Calculated properties

According to r2SCAN+rVV10, NH₄LiPO₃F [P2₁/c] has a mean Bader atomic volume of lithium of 3.0 Å3, a mean Bader atomic volume of phosphorus of 2.9 Å3, a mean Bader atomic volume of oxygen of 16.7 Å3, a mean Bader atomic volume of nitrogen of 14.8 Å3, a mean Bader atomic volume of hydrogen of 2.3 Å3 and a mean Bader atomic volume of fluorine of 15.0 Å3.
At the r2SCAN level, BaRuIn₃ [Pm3̄m] shows a bulk modulus K of 66 GPa.